According to r²SCAN, Fe replacing In in CuAu-type CuInS$_{2}$ (1 in 8) has a net spin moment of the cell of 5 μB and a largest spin moment on one atom of 3.612 μB.

According to HSE, a neutral H interstitial defect in Li$_{5}$IrO$_{4}$ (C2/m) (30-atom cell) has a net spin moment of the cell of 5 μB and a largest spin moment on one atom of 1.450 μB.

At the BLYP level, a neutral B interstitial defect in SiO$_{2}$ (P1) (24-atom cell) shows a net spin moment of the cell of 1 μB and a largest spin moment on one atom of 0.654 μB.

According to HSE12s, I replacing Se (next to 3 Mn and 1 Ti) in Mn$_{2}$TiSe$_{4}$ (P1) (1 in 20) (remark: doubtful) has a net spin moment of the cell of 49 μB and a largest spin moment on one atom of 4.569 μB.

According to GGA-PBEsol, a neutral Al-on-P antisite (site 3 of 4) in In5AlP6 (Pmm2) (24-atom cell) (remark: doubtful) has a net spin moment of the cell of 0.207 μB and a largest spin moment on one atom of 0.013 μB.

At the SCAN level, Ge replacing Re in ReSTe (F$\bar{4}$3m) (1 in 16) (remark: doubtful: the moment doesn't fit the electron count, so bands are partly filled on this k-mesh) shows a net spin moment of the cell of 1.75 μB and a largest spin moment on one atom of 0.530 μB.

According to PBEsol+U, Cu replacing In in thortveitite-type In$_{2}$Ge$_{2}$O$_{7}$ (1 in 6) has a net spin moment of the cell of 2 μB and a largest spin moment on one atom of 0.946 μB.

According to r²SCAN, a neutral In vacancy (site 1 of 6) in In$_{6}$AlAs$_{4}$Sb$_{3}$ (R3m) (42-atom cell) (remark: doubtful: the moment doesn't fit the electron count, so bands are partly filled on this k-mesh) has a net spin moment of the cell of 0.775 μB and a largest spin moment on one atom of 0.229 μB.

At the GAM level, P substituting for Ni in wolframite-type NiMoO4 (P2/c) (1 in 4) (remark: not the ground state; doubtful) shows a net spin moment of the cell of 5 μB and a largest spin moment on one atom of 1.442 μB.

At the WC level, In replacing Ti in ramsdellite-type TiO$_{2}$ (1 in 8) (remark: doubtful) shows a net spin moment of the cell of 0.354 μB and a largest spin moment on one atom of 0.076 μB.

At the LDA level, Cd replacing Cu in stannite Cu$_{2}$CoGeS$_{4}$ (1 in 8) (remark: not the ground state) shows a net spin moment of the cell of 11 μB and a largest spin moment on one atom of 2.072 μB.

According to N12, Ge replacing P (site 2 of 5) in InAl$_{5}$P$_{5}$Sb (Cm) (1 in 15) (remark: doubtful) has a net spin moment of the cell of 0.202 μB and a largest spin moment on one atom of 0.030 μB.

According to GGA-PBEsol, Sr replacing Rb (next to 3 Bi and 6 K) in Rb$_{2}$K$_{4}$SbBi (P$\bar{6}$m2) (25% Sr) (remark: doubtful) has a net spin moment of the cell of 0.440 μB and a largest spin moment on one atom of 0.034 μB.

At the r²SCAN+rVV10 level, Pb replacing Na (4-fold site) in Na$_{2}$Ga$_{2}$O$_{2}$SSe (Pm) (1 in 8) shows a net spin moment of the cell of 1 μB and a largest spin moment on one atom of 0.265 μB.

According to rVV10, a neutral Ag vacancy (site 2 of 2) in LiAg$_{2}$BiCl$_{6}$ (R3) (30-atom cell) (remark: doubtful: the moment doesn't fit the electron count, so bands are partly filled on this k-mesh) has a net spin moment of the cell of 0.693 μB and a largest spin moment on one atom of 0.113 μB.

According to r²SCAN+rVV10, a neutral Na vacancy (site 1 of 2) in Na$_{2}$NiVF$_{7}$ (Imma) (44-atom cell) (remark: not the ground state) has a net spin moment of the cell of 15 μB and a largest spin moment on one atom of 1.750 μB.

At the OFR2 level, a neutral native B interstitial in r-BN (R3m) (50-atom cell) shows a net spin moment of the cell of 1 μB and a largest spin moment on one atom of 0.236 μB.

At the TASK level, P substituting for O (site 2 of 3) in Pb3Hf2SnO9 (P3m1) (1 in 18) (remark: doubtful: the moment doesn't fit the electron count, so bands are partly filled on this k-mesh) shows a net spin moment of the cell of 0.521 μB and a largest spin moment on one atom of 0.165 μB.

At the vdW-DF2 level, Si replacing As (site 1 of 2) in CaAsSe$_{3}$ (P1) (1 in 6) shows a net spin moment of the cell of 0.999 μB and a largest spin moment on one atom of 0.168 μB.

According to SOGGA11, Cu replacing Co in ScCo$_{4}$Al (F$\bar{4}$3m) (1 in 16) (remark: doubtful) has a net spin moment of the cell of 9.785 μB.

According to WC, a neutral F vacancy (site 2 of 3) in MgAuF5 (P-1) (28-atom cell) has a net spin moment of the cell of 1 μB and a largest spin moment on one atom of 0.603 μB.

According to GGA-PBEsol, Ti replacing Ca in CaSnO$_{3}$ (R$\bar{3}$) (1 in 8) (remark: doubtful: the moment doesn't fit the electron count, so bands are partly filled on this k-mesh) has a net spin moment of the cell of 1.475 μB and a largest spin moment on one atom of 0.822 μB.

According to HLE17, a neutral native Ag interstitial in NaAgC$_{2}$ (P4/mmm) (32-atom cell) (remark: doubtful) has a net spin moment of the cell of 0.331 μB and a largest spin moment on one atom of 0.053 μB.

According to mTASK, Ge replacing Al in H$_{6}$AlO$_{4}$I (C2/c) (1 in 4) has a net spin moment of the cell of 0.995 μB and a largest spin moment on one atom of 0.515 μB.

According to HISS, a neutral native Mn interstitial in MnI$_{4}$ (P$\bar{1}$) (30-atom cell) has a net spin moment of the cell of 25 μB and a largest spin moment on one atom of 4.585 μB.

According to r²SCAN+rVV10, Ga replacing Si (site 2 of 5) in GeSi$_{5}$ (P$\bar{6}$m2) (1 in 40) (remark: doubtful: the moment doesn't fit the electron count, so bands are partly filled on this k-mesh) has a net spin moment of the cell of 0.523 μB and a largest spin moment on one atom of 0.052 μB.

At the r²SCAN+rVV10 level, Pb replacing Tl in KTlTe$_{2}$ (I4/mcm) (1 in 8) (remark: doubtful) shows a net spin moment of the cell of 0.500 μB and a largest spin moment on one atom of 0.061 μB.

At the TM level, a neutral native N interstitial in CrN$_{2}$ (P$\bar{6}$m2) (36-atom cell) shows a net spin moment of the cell of 1.004 μB and a largest spin moment on one atom of 0.274 μB.

At the v2-sregTM level, a neutral Lu vacancy in LaLuO$_{3}$ (P6$_{3}$/mmc) (30-atom cell) shows a net spin moment of the cell of 2.998 μB and a largest spin moment on one atom of 0.552 μB.

According to GGA-PBEsol, a neutral Zn vacancy (site 1 of 7) in HgZn$_{7}$S$_{7}$Te (Pm) (32-atom cell) (remark: doubtful: the moment doesn't fit the electron count, so bands are partly filled on this k-mesh) has a net spin moment of the cell of 0.720 μB and a largest spin moment on one atom of 0.129 μB.

At the r²SCAN+rVV10 level, Cl replacing F in MnTiF$_{6}$ (Fm$\bar{3}$m) (1 in 24) shows a net spin moment of the cell of 20 μB and a largest spin moment on one atom of 4.375 μB.

At the WC level, Cu replacing Mn in MgMnC$_{2}$O$_{6}$ (R$\bar{3}$) (1 in 4) (remark: doubtful: the moment doesn't fit the electron count, so bands are partly filled on this k-mesh) shows a net spin moment of the cell of 14.67 μB and a largest spin moment on one atom of 4.117 μB.